r²SCAN run on Al diffusion along the (11-22)[1-100] symmetric tilt grain boundary in hcp Ru (remark: this method missed its lab check) finished: ΔE_seg (reference: most stable solute site in bulk Ru, negative = segregation favored) = -0.31 eV